Calculated properties

* Ti-Ni-Co compound TiNiCo₅ (No. 123), constrained to the TiNiPt₅ lattice: PET-OMat-S (machine-learned potential) lowest optical phonon at the zone centre (negative if imaginary) -68.72 cm⁻¹
* copper nickel phosphide (CuNiP) (No. 129): PBEsol volume 11.8 Å³/atom
* LiIn2SbTe2 (I-4m2), -1.5% biaxial strain in the (110) plane: PBEsol (remark: without LO-TO splitting) highest zone-center phonon 352 cm-1
* zinc-blende GaP (No. 216): AFQMC cohesive energy 3.757 eV/atom [expt.: cohesive energy 711 kJ/mol]
* YScCSe (No. 187): HSE06 shear modulus (Hill average) 77.14 GPa, Young's modulus (Hill average) 188.8 GPa, elastic constant C11 211.0 GPa, elastic constant C12 70.42 GPa, elastic constant C13 55.53 GPa, elastic constant C33 238.8 GPa
* Ga₂GeTe₄ (No. 12): PBEsol mean distance from the Ga site to its 6 nearest neighbours 2.928 Å
* titanium palladium telluride (TiPdTe₄) (No. 164): r2SCAN resistivity times mean free path, ρλ (mean over directions) 37.72 10⁻¹⁶ Ω m², resistivity times mean free path, ρλ (in the basal plane) 32.84 10⁻¹⁶ Ω m², resistivity times mean free path, ρλ (along c) 53.66 10⁻¹⁶ Ω m²
* Ti₃S₂Se₂Te₂ (No. 156): HSE06+D3(BJ) volume 20.9 Å³/atom
* AgAu4Sn (F-43m): r²SCAN+rVV10 formation energy 0.07 eV/atom
* Zn-Ga-Al compound ZnGaAl (No. 216): HISS volume 17.8 Å³/atom
* NiAs-type SnCu (No. 194), -2.4% (101̄0) biaxial strain: HSE06 mean in-plane stress, positive in tension -3.143 GPa
* Ge₅SSe₂Te₂ (No. 160): r2SCAN formation energy -0.09 eV/atom